According to LAK on r2SCAN geometries, an O atom (bonded to 3 Ga; 3.05 Å from the defect) at an O vacancy with one H 2.1 Å away (charge -1; as H on metal; the missing O was bonded to 3 Ga; the metals nearest to the vacant site are Ga at 1.4 Å, Ga at 1.6 Å, Ga at 2.2 Å, Ga at 3.2 Å and Ga at 3.6 Å) in amorphous form of Ga₂O₃ (remark: such values missed their lab check; a learned potential made the glass; metals trap two of the electrons) has a quadrupole coupling C_Q of ¹⁷O of 5.28 MHz.